With GFN1-xTB (tight binding), we obtain for Bi5SbSe6 (P3m1, #156) a volume per atom of 26.6 Å³/atom.